{"compound": "RhF6(a) → RhF5(a) + F(a) on the Rh(111) surface with a preadsorbed silicon density of 9.9 atoms/nm²", "system": "supercell area of 1.01 nm²", "method": "optB88-vdW//rev-vdW-DF2", "remark": "the same calculation in rev-vdW-DF2 missed its lab check on clean surfaces' barriers; an adsorbed state may be short-lived; it may split as it lands; further bonds break past the saddle", "activation barrier from the adsorbed reactant [eV]": 0.04}
{"compound": "reaction Ru(cymene)(tmm)* → Ru(cymene)* + tmm* on Ru(0001) precovered with 10.1 H per nm²", "system": "1.59 nm² cell, cymene: p-cymene, tmm: trimethylenemethane", "method": "rev-vdW-DF2", "remark": "this method missed its lab check on clean surfaces' barriers; the search may have missed a lower arrangement of the layer; the path may rise further; only an estimate, as no saddle converged", "activation barrier from the adsorbed reactant [eV]": 0.18}